Calculated properties

r2SCAN ΔSCF on r2SCAN+rVV10 geometries run on H/Si(100)-(2×1) (1 ML, one H per dimer atom), N atom (in C9H24HfN3; bonded to 2 C and Hf; one of 3 alike) of the adsorbed product of the step Si-H* + Hf(NEtMe)4 → Si-Hf(NEtMe)3* + HNEtMe, θ = 0.85 nm⁻² (remark: its lab check passed, but had no case like this; the product may have lower forms) finished: N 1s core-level binding energy (CLBE, from the surface's pre-adsorption vacuum level, aligned to one measured peak) = 402.74 eV
RPBE on r2SCAN geometries run on Mo2N [I41/amd], interstitial Ni (remark: not checked against measurements; the host's order may not be its lowest; the perfect host can distort, which makes this less sure; the ideal crystal is unstable in this method; a lower, rearranged form of the interstitial may be missing) finished: dissolution energy of Ni, referenced to bulk Ni = 2.17 eV
HSE06 on r2SCAN+rVV10 geometries run on vacuum-separated ZrO2 (001) slab containing 8 cation planes and constructed from the tetragonal structure (space group P42/nmc), clean slab, indexed to a 3.6 × 3.6 × 5.2 Å bulk cell (remark: not checked against measurements; the k-mesh can miss a band edge) finished: mean ionization potential (IP) of the top and bottom surfaces = 8.33 eV, electron affinity E_vac − EC (avg. of both sides) = 3.32 eV, calculated bandgap (counting any surface states) = 5.0 eV
r2SCAN+rVV10 run on vacancy-compensated Mg-doped Pca2₁ HfO2, Mg on 3.12% of cation sites and vacancies on 1.56% of O sites, (111) film, -2% epitaxial strain, one Hf31MgO63 SQS supercell finished: effective coordination number around Mg = 5.6, average bond length of Mg = 2.081 Å, effective coordination number around Hf = 6.7, average bond length of Hf = 2.115 Å, effective coordination number around O = 3.4, average bond length of O = 2.113 Å
HSE06-D3(BJ)//r2SCAN+rVV10 with a ωB97M-V cluster correction run on H-terminated Ge(110) except at the reaction site, reaction SiH3CH3(g) → SiH3* + CH3* (dissociative adsorption) at two bonded surface atoms (bare Ge and bare Ge), surface supercell of 1.36 nm² (remark: not checked against measurements) finished: adsorption energy before reaction (negative if bound) = -0.49 eV, energy of the product relative to the separated reactants = -1.63 eV
r2SCAN on r2SCAN+rVV10 geometries run on zinc-blende ZnS(110), with one H2S for each top Zn, a third of them split into SH and H, surface S atom (bonded to Zn, and to Mo of the adsorbate; accepting 2 H bonds from S; 0.2 Å below the adsorbate-free surface's top heavy atom) beside the adsorbed product of the step S-H* + MoO2Cl2 → S-MoO2Cl* + HCl, θ = 0.82 nm⁻² (remark: the surface is metastable, as it has a lower form; the product may have lower forms) finished: S Bader charge (ground state) = -0.79 e, final-state partial charge on S from Bader analysis, including the charge of the core hole = -0.50 e
RPBE//r2SCAN+rVV10 run on β-Si3N4(0001) with mixed NH2 (6.0 per nm²) and NH (6.0 per nm²) termination, reaction N-H* + N-SiH2Cl* → (N)2SiH2* + HCl (later ligand exchange; following N-H* + SiH2Cl2 → N-SiH2Cl* + HCl; the grafted Si is bonded to one NH of the surface), surface supercell of 1.50 nm² (remark: not checked against measurements) finished: ΔE_rxn (separated products, best site found) = 1.13 eV
r2SCAN+rVV10 run on p(2×2)-O/Ir(111) (0.25 ML, fcc hollow), surface O atom (bonded to 3 Ir, and to Hf of the adsorbate; 0.1 Å above the adsorbate-free surface's top heavy atom) beside intact adsorbed HfCl4, θ = 0.98 nm⁻² finished: d_O-Ir = 2.13 Å, surface–adsorbate O–Hf bond length = 2.12 Å
r2SCAN run on m-HfO2, W replacing Hf (W_Hf), total magnetization (μB): 1 for q = +1, 2 for q = 0 (remark: the host also self-traps holes; from an extrapolated curve; such barriers missed their lab check, and real ones can be far lower) finished: classical barrier to hole trapping by the defect in charge state 0, from configuration-coordinate curves = 1.20 eV
ωB97M-V//ωB97X-D3(BJ) run on the gas-phase dissociation YCl2(OMe)⁺ → YCl(OMe) + Cl⁺ (remark: not checked against measurements) finished: dissociation energy at 0 K = 8.59 eV
optB88-vdW//rev-vdW-DF2 run on triclinic Cl4 Mo1 O1 [#2] (remark: not checked against measurements; has imaginary modes) finished: E_f (from solid Mo and O₂ gas and Cl₂ gas) = -1.3 eV atom⁻¹
B2GP-PLYP-D3(BJ)//ωB97X-D3(BJ) run on gas-phase dissociative electron attachment e⁻ + HfCp2Br2 → HfCp2Br + Br⁻ (remark: not checked against measurements) finished: thermochemical onset at 0 K = 0.86 eV
rev-vdW-DF2 run on Cu_Si defect in the topmost plane of the Si-terminated (021) surface of ZrSi2, axes c < a < b finished: height h of Cu above the top atoms of the bare surface = 0.09 Å, Cu offset from the lattice site = 0.17 Å, distance from the copper atom to its nearest silicon neighbor = 2.37 Å, distance from the copper atom to its nearest zirconium neighbor = 2.87 Å, atoms-in-molecules (AIM) charge of copper = -0.47 e, maximum relaxation distance of any host atom = 0.09 Å
scalar-relativistic LDA run on single gas-phase pair of neutral Li and Sr atoms, most stable electronic state found within the spin-unrestricted approach (remark: unlike r2SCAN's) finished: net number of unpaired electrons at 0.8 Å = 1, net number of unpaired electrons at 0.9 Å = 1, net number of unpaired electrons at 1 Å = 1, net number of unpaired electrons at 1.1 Å = 1, net number of unpaired electrons at 1.2 Å = 1, net number of unpaired electrons at 1.3 Å = 1
PBEsol run on tetragonal Mo5 Si3 [#140], random distribution of molybdenum vacancies, 6.2 defects per 100 lattice sites, i.e. 10% of the Mo sublattice finished: theoretical density = 7.81 g cm⁻³, relative volume difference from the pristine crystal with the same number of sites (uncertain by 0.5 percentage points or more) = -2.1 %
r2SCAN+rVV10 run on lone Cu adatom on the Pb-alloyed Ta(110) surface, with Pb in 25% of top-layer sites (remark: the added element's arrangement is assumed) finished: minimum adatom–Ta distance in the ground-state adsorption geometry = 2.61 Å, height above the topmost atom of the clean surface at the most stable adsorption site = 1.23 Å, Bader charge at the lowest-energy site = -0.42 e, absolute Hirshfeld spin moment of the adatom at its most stable site = 0.00 Bohr magnetons
PBE0-D3(BJ) run on gas-phase reaction GeH3(NHtBu) → GeH3(NH2) + Me2C=CH2 (remark: not checked against measurements) finished: enthalpy of activation at 298 K (one step) = 271.0 kJ mol⁻¹, entropy change from reactants to transition state at 298 K and 1 bar, one step = 1 J/(mol K)
r2SCAN+SOC + Boltzmann transport run on LuSi [Cmcm] (remark: the same calculation in r2SCAN missed its lab check) finished: electron mean free path in the a direction at 295 K, as the ρλ product over the electron-phonon resistivity = 8.89 nm, b-axis electron mean free path at 295 K, ρλ/ρph = 10.0 nm, c-axis electron mean free path at 295 K, ρλ/ρph = 7.93 nm, electron mean free path along [100], weighted by contribution to the current, at 295 K = 8.98 nm, electron mean free path along [010], weighted by contribution to the current, at 295 K = 10.4 nm, electron mean free path along [001], weighted by contribution to the current, at 295 K = 8.63 nm
PBEsol + defect scattering theory run on cubic Al3 Lu1 [#221] (remark: not checked against measurements; this defect holds the excess only below a site fraction of about 6e-09 at 400 °C) finished: vacancy resistivity per at.% of Lu in excess of stoichiometry, dilute limit, for vacant Al sites = 44.0 micro-ohm cm
DD-RSH-CAM run on Se1 Zn1, Zr replacing Zn (Zr_Zn) (remark: less sure for a partly filled d or f shell) finished: (2+/1+) CTL above the VBM = 1.59 eV, (2+/1+) CTL below the CBM = 1.49 eV, (1+/0) CTL above the VBM = 2.54 eV, (1+/0) CTL below the CBM = 0.54 eV
LAK on r2SCAN geometries run on a-GaZnO (Ga:Zn = 1:1), Ga atom (neighbours O at 1.79, 1.84 and 1.89 Å; H at 1.70 Å; nearest metal Zn at 2.90 Å; 1.7 Å from the defect) at an O vacancy holding one H (charge 0; as H on metal; the missing O was bonded to 2 Ga and 2 Zn; nearest metals Zn at 1.9 Å, Ga at 2.1 Å, Ga at 2.1 Å, Zn at 2.3 Å and Zn at 3.2 Å) (remark: a learned potential made the glass; this form is never the stable one in HSE06) finished: atomic s spin population ρs in the PAW sphere = 0.002 electrons, p-orbital spin population in the atom's PAW sphere = 0.004 electrons, spin-up minus spin-down d occupation in the atom's PAW sphere = 0.001 electrons
r2SCAN+rVV10 run on amorphous Si2N2O, reaction Si-O + H2 → Si-H + H-O of one molecule with one Si-O bond, at one 1.64 Å bond picked for a low transition state, with the attacked Si bonded to 1 O and 3 N, and the leaving O to 2 Si at an angle of 115° to the bond, in the product (remark: a learned potential made the glass; the attacked bond doesn't fully break) finished: Si–O distance (attacked atom to leaving atom) = 1.84 Å, interatomic distance from the attacked Si center to the attacking H of the reacting molecule = 1.51 Å, distance between the attacking H of the molecule and the transferred H = 2.89 Å, separation between the departing oxygen and the hydrogen being transferred = 1.00 Å
PBE0-D3(BJ) run on gas-phase reaction Nb(CH3)3Cl2 → Nb(CH3)3Cl + Cl (remark: not checked against measurements) finished: ΔHr(T = 298 K) = 370.7 kJ mol⁻¹, reaction entropy ΔS at T = 298 K and p = 1 bar = 164 J/(mol K)
r2SCAN run on amorphous form of InGaZnO4, O vacancy holding two H (charge +1; as one H on metal and a hydroxyl; the missing O was bonded to 1 In and 2 Ga; nearest metals Ga at 2.0 Å, Ga at 2.2 Å, In at 2.3 Å, Zn at 2.9 Å and Zn at 3.0 Å) (remark: not checked against measurements; a learned potential made the glass; it may ionize in a larger cell; this form is never the stable one in HSE06) finished: standard deviation σ of the entire In, Ga and H hyperfine pattern in ESR = 598.2 mT, overall ESR hyperfine broadening from In, Ga and H nuclei (standard deviation σ, single dominant nucleus excluded) = 49.5 mT, spin participation ratio (as a fraction of a cell of about 170 atoms) = 0.044
HSE06 run on α-quartz SiO2 [P3221], C on O's site next to C on Si's site, charge +1, spin 1/2, about C1 symmetry, nucleus: O with 1 C at 1.28 Å and 1 Si at 1.71 Å, 2.41 Å from the atom with the most spin finished: isotropic part of the ¹⁷O hyperfine tensor = -7.35 MHz, anisotropic part b of the ¹⁷O hyperfine interaction (A∥ = a_iso + 2b) = -9.47 MHz, quadrupolar coupling constant χ of oxygen-17 = -8.32 MHz, electric field gradient asymmetry parameter = 0.65, Voronoi spin population of the atom = 0.047 electrons, s contribution to the site's PAW-sphere spin magnetisation = 0.001 electrons
r2SCAN run on nitrogen incorporated in place of oxygen in an amorphous Ga-Zn-O network (Ga-to-Zn ratio of 5 to 1), 3-fold O site, pre-defect distances 1.81/1.84 Å to Ga and 2.08 Å to Zn (remark: a learned potential made the glass; not checked against measurements, and a related check on crystals missed; a single hole may be bound too weakly; one site in one model) finished: effective Hubbard correlation energy U of the defect = 0.67 eV
rev-vdW-DF2 run on individual Mn atom on a free-standing 1H-TaS2 membrane with a single-atom Ta vacancy, at its adsorption site finished: electrons lost by Mn according to Bader charge analysis = 0.84 e, Hirshfeld magnetic moment of Mn = 0.00 Bohr magnetons, total magnetic moment = 0 Bohr magnetons, r_min(Mn–S) = 2.35 Å, r_min(Mn–Ta) = 3.25 Å
r2SCAN run on chlorine interstitial (Cl_i) in amorphous In-Zn oxide with In:Zn = 1:2, at a site where it rests at charge -1 as a chloride ion, with Cl bonded to Zn at 2.60 Å, In at 2.64 Å, Zn at 2.69 Å, Zn at 2.77 Å, Fermi level at the conduction band minimum, against ½Cl2 (remark: a learned potential made the glass; not checked against measurements; one site in one model) finished: formation energy in charge state -1 = -0.79 eV
LAK on r2SCAN geometries run on a-InZnO (In:Zn = 2:1), O atom (bonded to 2 In and 2 Zn; 3.94 Å from the defect) at interstitial H (charge +1; as a hydroxyl; nearest metals Zn at 2.4 Å, Zn at 2.5 Å, In at 2.6 Å, In at 2.7 Å and In at 2.9 Å) (remark: such values missed their lab check; a learned potential made the glass) finished: C_Q (e²qQ/h) of ¹⁷O = -0.71 MHz
scalar-relativistic r2SCAN run on an isolated pair of neutral Li and S atoms, lowest electronic state found, relative to the separate atoms (remark: not checked against measurements) finished: pair potential V(r) at r = 0.25 Å = 805.5 eV, pair potential V(r) at r = 0.3 Å = 568.5 eV, pair potential V(r) at r = 0.35 Å = 408.6 eV, pair potential V(r) at r = 0.4 Å = 296.7 eV, pair potential V(r) at r = 0.45 Å = 217.6 eV, pair potential V(r) at r = 0.5 Å = 161.3 eV
r2SCAN+rVV10 run on bis(1-dimethylamino-2-methyl-2-propoxo)tin adsorbed on bare Cu(111), non-dissociative adsorption, θ = 0.67 nm⁻² (remark: partly dissociated, with a bond stretched by over 18%) finished: Bader charge on the adsorbate (net, positive for electron loss) = 0.15 e, adsorbate-induced work function change = -1.79 eV
scalar-relativistic PBE0 run on single gas-phase pair of neutral Ar and Hf atoms, most stable electronic state found within the spin-unrestricted approach (remark: unlike r2SCAN's) finished: net number of unpaired electrons at 1.5 Å = 2